Simulation summary

PbSi5GeC5 in Cm | rSCAN (remark: doubtful: it includes the strain energy of another functional's geometry) | energy relative to the composition-weighted average of PbSi5Ge6 and PbSi5C6 in their Cm forms: 293.4 meV atom⁻¹